First-principles data

## 4H-SiC, B substitutional on Si, 4H phase, 1×10²⁰ cm⁻³ defects on Si h sites, charge state -1, without free-carrier scattering, orientationally averaged
HSE06 (partly with r2SCAN force constants) + T-matrix and Boltzmann transport results
remark: the same calculation in r2SCAN missed its lab check on dopants that give free carriers; the defect's scattering is probably a little low
k_L (T = 200 K): 786 W m⁻¹ K⁻¹
k_L (T = 400 K): 259 W m⁻¹ K⁻¹
k_L (T = 600 K): 156 W m⁻¹ K⁻¹